PBEsol on rescaled r²SCAN geometries run on Pd2Si (P-62m, hexagonal), chlorine at an interstitial site (Cl_i), p(Cl2) = 1 bar, compound formation neglected (remark: not checked against measurements) finished: log10 of the solubility in Cl atoms per host atom (100 °C) = -39.2, log10 of the solubility in Cl atoms per host atom (400 °C) = -23.8, log10 of the solubility in Cl atoms per host atom (800 °C) = -16.7
RPBE on rescaled r²SCAN geometries run on TiB2 (P6/mmm, hexagonal), chlorine at an interstitial site (Cl_i), p(Cl2) = 1 bar, compound formation neglected (remark: not checked against measurements) finished: log10 of the solubility in Cl atoms per host atom (100 °C) = -165.7, log10 of the solubility in Cl atoms per host atom (400 °C) = -94.2, log10 of the solubility in Cl atoms per host atom (800 °C) = -61.0
r²SCAN+rVV10 on rescaled r²SCAN geometries run on TaSi2 (P6222, hexagonal), chlorine at an interstitial site (Cl_i), p(Cl2) = 1 bar, compound formation neglected (remark: not checked against measurements) finished: log10 of the solubility in Cl atoms per host atom (100 °C) = -93.4, log10 of the solubility in Cl atoms per host atom (400 °C) = -53.8, log10 of the solubility in Cl atoms per host atom (800 °C) = -35.4
RPBE on rescaled r²SCAN geometries run on Ti5Si3 (P63/mcm), interstitial Cl, under 1 bar each of HCl and H2, if no compound forms (remark: not checked against measurements) finished: log10 of the solubility in Cl atoms per host atom (100 °C) = -4.5, log10 of the solubility in Cl atoms per host atom (400 °C) = -5.2, log10 of the solubility in Cl atoms per host atom (800 °C) = -5.5
r²SCAN+rVV10 on rescaled r²SCAN geometries run on WC (P-6m2, hexagonal), chlorine at an interstitial site (Cl_i), kick-out configuration with Cl on the C site, in equilibrium with 1 bar Cl2, provided no compound precipitates (remark: not checked against measurements; the small cell strains the interstitial, raising its energy) finished: log10 of the solubility in Cl atoms per host atom (100 °C) = -118.8, log10 of the solubility in Cl atoms per host atom (400 °C) = -67.9, log10 of the solubility in Cl atoms per host atom (800 °C) = -44.2
PBEsol on rescaled r²SCAN geometries run on Ni2Al3 (P-3m1, trigonal), chlorine at an interstitial site (Cl_i), p(Cl2) = 1 bar, compound formation neglected (remark: not checked against measurements; the lowest interstitial has a host atom off its site, which may take a high barrier to reach; in the undisturbed crystal it would dissolve less, bind to vacancies much more strongly and perhaps move faster) finished: log10 of the solubility in Cl atoms per host atom (100 °C) = -26.9, log10 of the solubility in Cl atoms per host atom (400 °C) = -16.6, log10 of the solubility in Cl atoms per host atom (800 °C) = -11.8